Simulation summary

orthorhombic MgCdHgTe3 (Imm2) | r²SCAN | average volume per atom: 34.8 Å³/atom
cubic Mg7ZnGe4 (P-43m) | PET-OMAD-S (machine-learned potential) | bulk modulus B_0: 52 GPa
rhombohedral ScAlN2 (R-3m), under 12 GPa pressure | GGA-PBEsol | calculated minimum direct band gap: 2.473 eV
tetragonal titanium monosilicide (P4/mmm), at the lattice parameters of TiAl | rev-vdW-DF2 (remark: doubtful) | average v_F: 4.246 10⁵ m/s
triclinic Sb4SeS (P-1) | r2SCAN+rVV10 (remark: without LO-TO splitting) | maximum zone-center phonon frequency (no LO-TO splitting): 310 1/cm
hcp Ag (P63/mmc), +2% biaxial strain in the (11-20) plane, other dimensions held | HSEsol | electronic DOS in a window of about ±0.2 eV centered on the Fermi energy: 0.254 states/eV per atom | average v_F: 14.45 10⁵ m/s | energy difference ΔE with respect to the unstrained lattice: 9.136 meV atom⁻¹ | avg. in-plane stress (+ = tension): 4.058 GPa
B3N2P (I-4m2), -1.6% uniaxial strain along [110] | r²SCAN | average volume per atom: 7.6 Å³/atom
Na3GaP2O8 (C2/m) | r2SCAN+D3(BJ)-ATM | one-third of the trace of the high-frequency dielectric tensor: 2.625 | orientationally averaged refractive index in the long-wavelength limit: 1.620